Simulation summary

| compound | case | method | remark | result |
|---|---|---|---|---|
| In2O3 in the amorphous phase | In atom (bonded to 6 O; 2.15 Å from the defect) at an O vacancy (charge +2; the missing O was bonded to 4 In; nearest metals In at 2.1 Å, In at 2.3 Å, In at 2.6 Å, In at 2.7 Å and In at 3.3 Å) | LAK on r²SCAN geometries | such values missed their lab check, which had only other elements; a learned potential made the glass | quadrupole coupling C_Q of ¹¹⁵In -187 MHz |
| SiO2 on Si0.75Ge0.25(001) strained to Si | Ge vacancy (charge -2; 7.7 Å into the Si0.75Ge0.25 from the interface; nearest its centre are Si at 1.2 Å, Ge at 2.1 Å and Si at 2.1 Å) in a stack | PBEsol on HSE06 geometries | atoms' shifts narrowly missed their lab check; one small model of the interface; the alloy is an ordered stand-in | initial-state Si 2p binding-energy shift caused by the defect (one atom 1.2 Å from the defect's centre) 0.40 eV; initial-state Ge 2p binding-energy shift caused by the defect (one atom 2.1 Å from the defect's centre) -0.84 eV; initial-state Si 2p binding-energy shift caused by the defect (one atom 2.1 Å from the defect's centre, the lower in value of 2 sorts there) -0.65 eV; initial-state Si 2p binding-energy shift caused by the defect (one atom 2.1 Å from the defect's centre, the higher in value of 2 sorts there) -0.56 eV; initial-state Si 2p binding-energy shift caused by the defect (one atom 3.5 Å from the defect's centre, the 3rd highest in value of 3 sorts there) -0.61 eV; initial-state Si 2p binding-energy shift caused by the defect (one atom 3.5 Å from the defect's centre, the 2nd highest in value of 3 sorts there) -0.55 eV |